Calculated properties

We ran r²SCAN+rVV10 on the (112̄0) facet of SrCoAsO₆ in P312, No. 149 (9.7 Å film) and found that its electron affinity (EA) is 6.54 eV.
When a neutral oxygen interstitial (Oᵢ) in ordered PtSSe₀.₈Te₀.₂ in P3m1, No. 156 (45-atom cell, from the pure elements) is calculated with TM (remark: doubtful: it includes the strain energy of another functional's geometry), the formation energy is -0.97 eV.
We ran GFN1-xTB (tight binding) on a neutral hydrogen interstitial (Hᵢ) in W₂TiMoS₈ in Pmm2, No. 25 (24-atom cell) (remark: doubtful: it relaxed to a cell whose proportions differ from the given one's by over 8%) and found that its DOS near EF (about ±0.4 eV) is 0.288 states/eV per atom.
When the (311) surface of Ni3In in Pm-3m (4.4 Å film) is calculated with PET-OMat-S (machine-learned potential), the surface energy per unit area is 1.45 J/m^2.
When the (101) surface of Pt4AgZn5 in P4/mmm (8.4 Å film) is calculated with r²SCAN, the DOS near EF (about ±0.2 eV) is 0.306 states/eV per atom.
We ran GGA-PBEsol on Mo substituting for Bi (site 2 of 2) in BiTaO4 in P-1 (1 in 4) (remark: doubtful: differences from other cells or methods may come from unequal k-meshes, smearings or other settings) and found that its maximum spin magnetic moment on a single atom is 1.737 Bohr magnetons.
We ran r²SCAN on a cadmium-on-indium substitution (Cd_In) in RuIn₂ in P4/mmm, No. 123 (1 in 16) and found that its substitution energy E_sub is 0.35 eV.
We ran DD-RSH-CAM on a neutral yttrium monovacancy (V_Y) in YMnGeO₅ in P1̄, No. 2 (32-atom cell) (remark: doubtful) and found that its theoretical largest Eg near the Fermi energy is 2.292 eV.
We ran HSE06 on neutral scandium on the nickel site (Sc_Ni) in ScCo₂NiC in P4/mmm, No. 123 (30-atom cell) and found that its DOS near EF (about ±0.4 eV) is 0.253 states/eV per atom.
When the (101̄1) facet of Ba₂SeH₂ in P3̄m1, No. 164 (10.4 Å film) is calculated with LDA (remark: doubtful: it includes the strain energy of another functional's geometry), the surface energy per unit area is 0.73 J/m^2.
When a neutral tantalum monovacancy (V_Ta) in Cr3Si-type Ta₃Pt (32-atom cell, Ta-rich) is calculated with r²SCAN+D3(BJ)-ATM (remark: doubtful: it includes the strain energy of another functional's geometry), the formation energy is 2.44 eV.
We ran r²SCAN on Sr2CoCuP2 in P-6m2 and found that its DOS near EF (about ±0.4 eV) is 0.475 states/eV per atom, its spin polarization near the Fermi level is -62.06 % and its maximum spin magnetic moment on a single atom is 1.542 Bohr magnetons.
We ran r²SCAN on yttrium(III) selenide in R3̄c, No. 167 and found that its mh* (harmonic average over directions) is 0.506 mₑ.
When the (110) surface of NiCu2Zn3 in P4/mmm (5.6 Å film) is calculated with LDA (remark: doubtful), the DOS near EF (about ±0.2 eV) is 0.390 states/eV per atom.
When SrCu₂O₃ in P2/m, No. 10 is calculated with r²SCAN, the lattice constant a is 3.938 Å, the length of lattice vector b is 3.514 Å, the lattice constant c is 6.077 Å, the ρ_calc is 5.484 g/cm3, the average distance from each atom to its closest neighbor is 2.016 Å and the avg. distance from Sr to its 8 NNs is 2.635 Å.
When a ruthenium-on-rhodium substitution (Ru_Rh) in K₂NaRhF₆ in Fm3̄m, No. 225 (1 in 4) is calculated with GGA-PBEsol, the theoretical largest Eg near the Fermi energy is 0.833 eV and the theoretical HOMO-LUMO energy gap ΔEHL is 0.000 eV.
When a tantalum-on-antimony substitution (Ta_Sb) (next to 6 Se) in Sb₂Se₂Te in R3m, No. 160 (1 in 14) is calculated with rVV10, the substitution energy E_sub is 0.01 eV.
We ran rev-vdW-DF2 on the (112̄0) facet of TlCdSbBr₆ in P312, No. 149 (14.3 Å film) and found that its electron affinity (EA) is 3.86 eV.
We ran HISS+SOC on the (100) surface of SnSi3 in Pmmn (6.0 Å film, hydrogen-capped) and found that its theoretical lowest direct bandgap is 2.425 eV.
When Ca4FeNi2C5 in C2/m is calculated with GGA-PBEsol (remark: not the ground state), the net magnetization is 0.13 μB/atom.
We ran PET-OMat-S (machine-learned potential) on a neutral tin monovacancy (V_Sn) (8-fold site) in Co₃Sn₂S₂ in R3̄m, No. 166 (28-atom cell, from the pure elements) and found that its formation energy is 1.68 eV.
We ran LDA on a neutral zinc monovacancy (V_Zn) in ordered Ba₀.₅Ca₀.₅ZnGe in P3̄m1, No. 164 (24-atom cell) and found that its DOS near EF (about ±0.4 eV) is 0.337 states/eV per atom.
We ran PBEsol+DMFT on the (001) facet of LaCoBC in P4/nmm, No. 129 (7.7 Å film) and found that its theoretical bandgap is 0.00 eV.
When a neutral nitrogen monovacancy (V_N) (site 2 of 3) in Hf₆Ta₂C₅N₃ in Pm, No. 6 (32-atom cell, from the pure elements) is calculated with HSE06 (remark: doubtful: it includes the strain energy of another functional's geometry), the formation energy is 2.01 eV.